(110) surface of germanium with every outermost atom terminated by a single hydrogen atom, etch step (*Ge)(*GeH)2GeCl + HF(g) → (*Ge)(*GeH)GeClF + *GeH2 (HF breaking the Ge-Ge chain bond), supercell cross-section 1.36 nm² by r2SCAN+rVV10 => d(Ge–F) of the new bond in the product 1.78 Å, d(Ge–H) of the new bond in the product 1.56 Å